Computed values

r²SCAN+rVV10 predicts that HIRa (space group #129) has an electric field gradient (EFG) V_zz at radium nuclei of 9.61 ×10²¹ V/m², an EFG asymmetry (Ra) of 0.00, an electric field gradient (EFG) V_zz at hydrogen nuclei of -0.053 ×10²¹ V/m², an EFG asymmetry (H) of 0.00, a magnitude of C_Q(H) of 0.0036 MHz and a maximum hydrogen nuclear quadrupole resonance (NQR) frequency of 0.0027 MHz. r2SCAN gives PtRhSn (space group #194) an electric field gradient (EFG) V_zz at rhodium nuclei of 3.97 ×10²¹ V/m², an EFG asymmetry (Rh) of 0.00, an electric field gradient (EFG) V_zz at tin nuclei of 14.0 ×10²¹ V/m² and an EFG asymmetry (Sn) of 0.00. r²SCAN+rVV10 predicts that cesium tin iodide (space group #127) has an electric field gradient (EFG) V_zz at cesium nuclei of 4.52 ×10²¹ V/m², an EFG asymmetry (Cs) of 0.43, a magnitude of C_Q(Cs) of 0.375 MHz, a maximum cesium nuclear quadrupole resonance (NQR) frequency of 0.079 MHz, an electric field gradient (EFG) V_zz at tin nuclei of 0.45 ×10²¹ V/m² and an EFG asymmetry (Sn) of 0.00. r²SCAN+rVV10 gives C13HF9N2 (space group #2) an electric field gradient (EFG) V_zz at hydrogen nuclei of 2.99 ×10²¹ V/m², an EFG asymmetry (H) of 0.18, a magnitude of C_Q(H) of 0.206 MHz and a maximum hydrogen nuclear quadrupole resonance (NQR) frequency of 0.164 MHz. r²SCAN+rVV10 predicts that C4H7BrINS2 (space group #9) has an electric field gradient (EFG) V_zz at nitrogen nuclei of -7.09 ×10²¹ V/m², an EFG asymmetry (N) of 0.11, a magnitude of C_Q(N) of 3.50 MHz, a maximum nitrogen nuclear quadrupole resonance (NQR) frequency of 2.73 MHz, an electric field gradient (EFG) V_zz at iodine nuclei of 150 ×10²¹ V/m² and an EFG asymmetry (I) of 0.04. r2SCAN gives Ca3AuSn3Ge2 (space group P-62m) an electric field gradient (EFG) V_zz at calcium nuclei of -0.29 ×10²¹ V/m², an EFG asymmetry (Ca) of 0.95, a magnitude of C_Q(Ca) of 0.291 MHz, a maximum calcium nuclear quadrupole resonance (NQR) frequency of 0.056 MHz, an electric field gradient (EFG) V_zz at tin nuclei of -9.11 ×10²¹ V/m² and an EFG asymmetry (Sn) of 0.55. r2SCAN predicts that Sc2Fe3Co (space group R-3m) has an electric field gradient (EFG) V_zz at scandium nuclei of -0.62 ×10²¹ V/m², an EFG asymmetry (Sc) of 0.00, a magnitude of C_Q(Sc) of 3.32 MHz, a maximum scandium nuclear quadrupole resonance (NQR) frequency of 0.711 MHz, an electric field gradient (EFG) V_zz at iron nuclei of -6.32 ×10²¹ V/m² and an EFG asymmetry (Fe) of 0.20. r²SCAN+rVV10 predicts that C13H14N2O3S (space group P-1) has an electric field gradient (EFG) V_zz at sulfur nuclei of 20.3 ×10²¹ V/m², an EFG asymmetry (S) of 0.69, a magnitude of C_Q(S) of 34.0 MHz and a maximum sulfur nuclear quadrupole resonance (NQR) frequency of 18.3 MHz.